DFT results

| formula | space group | system | theory | remark | result | measured |
|---|---|---|---|---|---|---|
| K2Cd2STeSe | Cm, no. 8 | +1.5% biaxial strain in the (001) plane | LAK | - | computed smallest direct gap 1.908 eV | - |
| Sr4Zr3O10 | I4/mmm, no. 139 | +2% uniaxial strain along [110] | r²SCAN | - | mean transverse strain -0.541 % | - |
| CoCu5 | Cmmm, no. 65 | at 5 GPa | GGA-PBEsol | - | volume 10.9 Å³ per atom | - |
| Ni2PtCu4Al3 | P3m1, no. 156 | - | SG4 | - | density of states within about 0.2 eV of the Fermi level 0.410 states/eV per atom | - |
| WIr2Co | I4/mmm, no. 139 | spins 90° spiral | GGA-PBEsol | - | net magnetic moment 0.00 μB per atom | - |
| Pt4Se | P-421c | - | LAK | doubtful: it includes the strain energy of another functional's geometry | formation energy 0.14 eV per atom | - |
| Hf3Nb3Ge2Si | P-62m, no. 189 | - | SevenNet-0 (machine-learned potential) | - | volume 18.1 Å³ per atom | - |
| Fe2PtPd4Ni5 | Pm, no. 6 | +2.25% biaxial strain in the (001) plane | LDA (VWN) | - | net magnetic moment 0.89 μB per atom | - |
| L12 FePd3 | - | - | HSE | - | net magnetic moment 1.14 μB per atom | saturation moment per atom = 1 μB (Cu3Au type, approximate value) |
| HfPtO4 | C2/m, no. 12 | - | sX-LDA | doubtful: it includes the strain energy of another functional's geometry | energy relative to the I41md structure 192.8 meV/atom | - |
| SrNiBr6 | R-3, no. 148 | - | r²SCAN | - | elastic constant C33 42.33 GPa; elastic constant C44 10.36 GPa | - |
| CoCuAl | I4mm, no. 107 | - | r²SCAN | - | lattice constant a 2.840 Å; lattice constant c 8.603 Å; density 7.153 g/cm³; mean distance to the nearest neighbour 2.432 Å; shortest distance from Cu to its first shell of neighbours 2.484 Å; longest distance from Cu to its first shell of neighbours 2.840 Å | - |
| Mo3Ag | Pm-3n | - | PBEsol+DMFT | - | largest lasting moment of a d shell in the paramagnet 0.111 μB; largest instantaneous moment of a d shell 1.788 μB; mass enhancement of the quasiparticles 1.127 | - |
| Li2BaGeO4 | I-42m, no. 121 | - | DFT-LDA | doubtful | hole mass (harmonic mean over directions) 1.117 m_e | - |
| Na2HgSiS3Se | Cm, no. 8 | - | HSE | doubtful | hole mass (harmonic mean over directions) 1.063 m_e | - |
| BaHgP | P6_3/mmc, no. 194 | - | HSE | doubtful: it includes the strain energy of another functional's geometry | formation energy -0.57 eV per atom | - |